Simulation summary

RPBE gives an adsorbed Co monomer on I-modified Cu(111) (¼ ML I) (remark: the same calculation in r2SCAN+rVV10 missed its lab check on metal adatoms; the added element's arrangement is assumed) an energy of adsorption from the free atom (negative for stable adsorption) of -3.026 eV.